DFT results

## amorphous lanthanum scandium titanium zirconium oxide (La0.35Sc0.26Ti0.23Zr0.16O1.695)
r²SCAN results
remark: a learned potential made the glass
static k value: 21.8